Calculated properties

## monoclinic TiNb2TaC4 [P2/m, monoclinic], Sc replacing Ta (Sc_Ta), site fraction 1/4
r²SCAN+D3(BJ)+SOC results
average DOS within approximately ±0.4 eV of the Fermi level: 0.308 states/eV per atom

## tetragonal TiNiCu [I4mm, tetragonal], (110)-oriented surface, film thickness 4.3 Å
SevenNet-l3i5 (machine-learned potential) results
surface energy γ: 1.28 J/m²

## monoclinic Ge2N2O [Cc, monoclinic], (010)-oriented surface, film thickness 10.8 Å
DFT-PBE results
remark: doubtful: it includes the strain energy of another functional's geometry
surface energy γ: 1.40 J/m²

## tetrataenite (FeNi), (110)-oriented surface, film thickness 3.5 Å
DFT-PBEsol results
workfunction: 4.78 eV

## monoclinic Al3As2Sb [Cm, monoclinic], Ge replacing Al (Ge_Al) (next to 3 As and 1 Sb), site fraction 1/15
SCAN results
remark: doubtful: it includes the strain energy of another functional's geometry
ΔE_sub: 1.88 eV

## δ2-molybdenum mononitride, (10-10)-oriented surface, film thickness 7.5 Å
DFT (LDA) results
mean nearest-neighbour (NN) spacing: 2.097 angstrom
film thickness (nucleus to nucleus): 6.262 angstrom
shortest nearest-neighbor distance: 2.079 angstrom

## tetragonal HgZnTe2 [P-4m2, tetragonal], neutral missing Zn atom (v_Zn), cell size N_atoms = 32
DFT-PBEsol results
average outward breathing displacement of the defect's nearest neighbours: -0.209 angstrom
largest displacement of a host atom: 0.219 angstrom

## trigonal NaLi2H3 [P-3m1, trigonal], (10-10)-oriented surface, film thickness 7.9 Å
DFT (LDA) results
valence band maximum below the vacuum level: 3.53 eV